First-principles data

Hf2Se3 [No. 148] by r2SCAN -> a-axis length 6.476 Å, cell length c 18.84 Å